HSE06 hybrid DFT run on Ca4Ge3Si (Cm) finished: ΔE_f = -0.64 eV atom⁻¹